formula & space group & system & theory & remark & result \\
\hline
monoclinic ZrO2 & P21/c & Pt on Zr's site, in the growth that favours it most, with chemical potentials relative to the elements of 0 eV for Pt and -9.04 eV for Zr & r2SCAN with HSE06 band edges & an unsure finite-size correction; not checked against measurements & formation energy E$_f$ of the defect with charge -4 for a Fermi level at the top of the valence band 16.23 eV \\
sinoite (disilicon dinitride oxide) & - & point defect Se$_\text{O}$, growth conditions chosen to minimise the dopant's formation energy, chemical potentials of -0.77 eV (Se) and -4.66 eV (O) referenced to the elements & r2SCAN with HSE06 band edges & not converged with the cell's size; not checked against measurements & formation energy E$_f$ of the defect with charge +1 for a Fermi level at the top of the valence band 0.31 eV; formation energy E$_f$ of the defect with charge 0 for a Fermi level at the top of the valence band 1.13 eV; formation energy (E$_F$ = E$_g$/2) 1.13 eV \\
AlAs (aluminum arsenide) & - & point defect Si$_\text{As}$, growth conditions chosen to minimise the dopant's formation energy, chemical potentials of 0 eV (Si) and -1.25 eV (As) referenced to the elements & r2SCAN with HSE06 band edges & not checked against measurements & formation energy E$_f$ of the defect with charge 0 for a Fermi level at the top of the valence band 1.29 eV; formation energy E$_f$ of the defect with charge -1 for a Fermi level at the top of the valence band 1.86 eV; formation energy (E$_F$ = E$_g$/2) 0.82 eV \\
2H-tungsten diselenide & - & point defect N$_\text{Se}$, growth conditions chosen to minimise the dopant's formation energy, chemical potentials of -1.03 eV (N) and -0.9 eV (Se) referenced to the elements & r2SCAN+rVV10 with HSE06 band edges & not checked against measurements & formation energy E$_f$ of the defect with charge 0 for a Fermi level at the top of the valence band 1.52 eV; formation energy E$_f$ of the defect with charge -1 for a Fermi level at the top of the valence band 1.80 eV; formation energy (E$_F$ = E$_g$/2) 1.05 eV \\
zinc-blende ZnSe & F-43m & interstitial P, in the growth that favours it most, with chemical potentials relative to the elements of 0 eV for P & r2SCAN with HSE06 band edges & a lower state may be missing; an unsure finite-size correction; not checked against measurements & formation energy E$_f$ of the defect with charge +3 for a Fermi level at the top of the valence band 1.96 eV \\
4H-SiC & P63mc & P on Si's site, on the 2a site with 4 C neighbours at a mean 1.88 Å, in the growth that favours it most, with chemical potentials relative to the elements of 0 eV for P and -0.59 eV for Si & r2SCAN with HSE06 band edges + a hydrogenic model with r2SCAN's band mass & not checked against measurements & formation energy E$_f$ of the defect with charge 0 for a Fermi level at the top of the valence band 1.75 eV \\
ordered In$_{0.75}$Al$_{0.25}$As & P-43m & point defect O$_\text{i}$, atomically ordered alloy, growth limit most favourable to defect formation, oxygen chemical potential of -4.8 eV measured from the element & r2SCAN+rVV10 with HSE06 band edges & a lower state may be missing; not checked against measurements & formation energy E$_f$ of the defect with charge 0 for a Fermi level at the top of the valence band 2.92 eV; formation energy E$_f$ of the defect with charge -2 for a Fermi level at the top of the valence band 5.29 eV; formation energy (E$_F$ = E$_g$/2) 2.92 eV \\
AlN (aluminum nitride) & - & point defect Be$_\text{Al}$, growth conditions chosen to minimise the dopant's formation energy, chemical potentials of -1.33 eV (Be) and -2.23 eV (Al) referenced to the elements & r2SCAN with HSE06 band edges & not checked against measurements & formation energy E$_f$ of the defect with charge -1 for a Fermi level at the top of the valence band 3.70 eV; formation energy (E$_F$ = E$_g$/2) 0.90 eV \\
monoclinic hafnium oxide & P2$_1$/c & point defect N$_\text{i}$, under the most favourable growth conditions for the dopant, Δμ_N = -1.03 eV relative to the elemental phase & r2SCAN with HSE06 band edges & a lower state may be missing; not checked against measurements & formation energy E$_f$ of the defect with charge +3 for a Fermi level at the top of the valence band 0.85 eV; formation energy E$_f$ of the defect with charge +2 for a Fermi level at the top of the valence band 1.66 eV; formation energy E$_f$ of the defect with charge +1 for a Fermi level at the top of the valence band 3.46 eV; formation energy E$_f$ of the defect with charge 0 for a Fermi level at the top of the valence band 5.80 eV; formation energy E$_f$ of the defect with charge -1 for a Fermi level at the top of the valence band 8.30 eV; formation energy E$_f$ of the defect with charge -2 for a Fermi level at the top of the valence band 12.55 eV \\
As2Se3 & C2/m & Si on As's site, on the 4i site with 6 Se neighbours at a mean 2.68 Å, in the growth that favours it most, with chemical potentials relative to the elements of -1.1 eV for Si and 0 eV for As & r2SCAN+rVV10 with HSE06 band edges + a hydrogenic model with r2SCAN's band mass & not checked against measurements & formation energy E$_f$ of the defect with charge 0 for a Fermi level at the top of the valence band 1.20 eV \\
GaAs (gallium arsenide) & - & point defect N$_\text{i}$, under the most favourable growth conditions for the dopant, Δμ_N = -1.03 eV relative to the elemental phase & r2SCAN with HSE06 band edges & a lower state may be missing; not checked against measurements & formation energy E$_f$ of the defect with charge +1 for a Fermi level at the top of the valence band 3.88 eV; formation energy E$_f$ of the defect with charge -1 for a Fermi level at the top of the valence band 4.80 eV; formation energy E$_f$ of the defect with charge -3 for a Fermi level at the top of the valence band 8.39 eV \\
α-silicon nitride & - & point defect Nb$_\text{Si}$, 6c Wyckoff site, 4-fold coordinated by nitrogen at 1.74 Å on average, optimal growth conditions for incorporation, niobium and silicon chemical potentials of -1.63 and -1.6 eV relative to the pure elements & r2SCAN with HSE06 band edges & not checked against measurements & formation energy E$_f$ of the defect with charge +1 for a Fermi level at the top of the valence band -0.30 eV; formation energy E$_f$ of the defect with charge 0 for a Fermi level at the top of the valence band 2.79 eV; formation energy E$_f$ of the defect with charge -1 for a Fermi level at the top of the valence band 6.90 eV; formation energy E$_f$ of the defect with charge -2 for a Fermi level at the top of the valence band 12.53 eV; formation energy (E$_F$ = E$_g$/2) 2.77 eV \\
GaP (gallium phosphide) & - & point defect Cu$_\text{i}$, under the most favourable growth conditions for the dopant, Δμ_Cu = 0 eV relative to the elemental phase & r2SCAN with HSE06 band edges & a lower state may be missing; not checked against measurements & formation energy E$_f$ of the defect with charge +1 for a Fermi level at the top of the valence band 0.66 eV; formation energy E$_f$ of the defect with charge 0 for a Fermi level at the top of the valence band 2.77 eV; formation energy E$_f$ of the defect with charge -1 for a Fermi level at the top of the valence band 5.14 eV; formation energy (E$_F$ = E$_g$/2) 1.79 eV \\
2H-molybdenum diselenide & - & point defect Ge$_\text{Se}$, growth conditions chosen to minimise the dopant's formation energy, chemical potentials of 0 eV (Ge) and -0.86 eV (Se) referenced to the elements & r2SCAN+rVV10 with HSE06 band edges & the defect may not keep this charge in a larger cell; not checked against measurements & formation energy E$_f$ of the defect with charge +1 for a Fermi level at the top of the valence band 2.66 eV \\
rutile TiO2 & P42/mnm & interstitial Au, in the growth that favours it most, with chemical potentials relative to the elements of 0 eV for Au & r2SCAN with HSE06 band edges & a lower state may be missing; an unsure finite-size correction; not checked against measurements & formation energy E$_f$ of the defect with charge +5 for a Fermi level at the top of the valence band -3.46 eV \\
α-quartz silica & - & vanadium-for-silicon substitution, growth conditions chosen to minimise the dopant's formation energy, chemical potentials of -4.04 eV (V) and -5.2 eV (Si) referenced to the elements & r2SCAN with HSE06 band edges & not checked against measurements & formation energy E$_f$ of the defect with charge +1 for a Fermi level at the top of the valence band -2.34 eV; formation energy E$_f$ of the defect with charge 0 for a Fermi level at the top of the valence band 1.00 eV; formation energy E$_f$ of the defect with charge -1 for a Fermi level at the top of the valence band 6.18 eV; formation energy (E$_F$ = E$_g$/2) 1.00 eV \\